Calculated properties

* Y2FeAl5Ga in I4mm: PBEsol calculated band gap E_g 0.00 eV
* RbMgSbBr6 in P312, (11-20) surface, 10.6 Å film: PBEsol+D3 calculated band gap E_g 2.56 eV